Computed values

crystal & symmetry & system & method & remark & result \\
\hline
InAl2As3 & P3m1 & - & r2SCAN-L & - & computed bandgap energy 1.14 eV \\
triclinic VNaOBr₃Cl & P1 & - & PBEsol+DMFT & - & largest screened d-shell local moment in the paramagnetic phase 0.036 μB; largest instantaneous d-shell magnetic moment 1.566 μB \\
AlS & P63/mmc & at 6 GPa & r2SCAN+D3(BJ) & - & lowest optical-branch frequency at the BZ center (negative for an imaginary mode) 54.89 cm⁻¹ \\
orthorhombic AuRb₂I & Cmcm & - & PBEsol & - & bulk modulus K 11 GPa \\
Mg2NbPd3 & P4/mmm & - & HSE06 & without LO-TO splitting & highest optical phonon frequency at Γ 294 cm⁻¹ \\
monoclinic Li₄RbCsI₆ & C2/m & - & SOGGA & doubtful: it includes the strain energy of another functional's geometry & formation enthalpy -1.42 eV atom⁻¹ \\
BaMgZnGa2 & F222 & - & HSE06 & - & computed bandgap energy 0.00 eV \\
TiSi3C4 & R3m & - & r2SCAN & without LO-TO splitting & highest optical phonon frequency at Γ 873 cm⁻¹ \\
monoclinic Bi₂Pd₈PtNi & C2/m & pressure: 4.5 GPa & PET-MAD-S 1.6 (machine-learned potential) & without LO-TO splitting & highest optical phonon frequency at Γ 201 cm⁻¹ \\
N-phase sodium niobate & - & - & r2SCAN & - & highest Γ-point phonon frequency of the simulation cell 916.4 cm⁻¹ \\
Ti4C2PSe & P-6m2 & - & PBEsol & - & bulk modulus K 189 GPa \\
orthorhombic PdNiFe₂ & Cmmm & - & HSE06 & without LO-TO splitting & highest optical phonon frequency at Γ 281 cm⁻¹ \\